First-principles data

Hg6S5Se [P31m]
functional: PET-OMat-S (machine-learned potential)
isotropic shear modulus μ (Hill approximation): 15.73 GPa
polycrystalline Young's modulus (Hill): 42.47 GPa
elastic stiffness coefficient c11: 69.27 GPa
elastic stiffness coefficient c12: 39.79 GPa
elastic stiffness coefficient c13: 32.13 GPa
elastic stiffness coefficient c33: 78.68 GPa

Y4InGa3Se2 [Pm, monoclinic]
functional: r2SCAN
D(E) averaged from about 0.4 eV below to about 0.4 eV above E_F: 0.219 states/eV per atom
highest phonon frequency at q = 0 for the cell used in the calculation: 253.4 cm⁻¹
Y2Ga2Se–Y2In2Se mixing energy (R-3m endmembers as reference): 13.10 meV per atom

Li2ZnIn2Se4S [Cm, monoclinic]
functional: PET-OMat-S (machine-learned potential)
isotropic shear modulus μ (Hill approximation): 16.93 GPa
polycrystalline Young's modulus (Hill): 43.91 GPa
VRH Poisson's ratio: 0.297
polycrystalline P-wave velocity: 3.702 km/s
v_t (polycrystal): 1.989 km/s
Debye temperature from elastic constants: 224.7 K

PtZr2S3Se3 [P3m1, trigonal]
functional: r2SCAN+rVV10
formation enthalpy: -1.30 eV per atom